{"formula": "bcc W(100) with one adsorbed H atom per cell", "case": "161 Å² surface cell", "xc": "r2SCAN meta-GGA", "remark": "the bare face reconstructs in this cell", "mean W-H bond length between added atoms and the substrate [Å]": 1.91}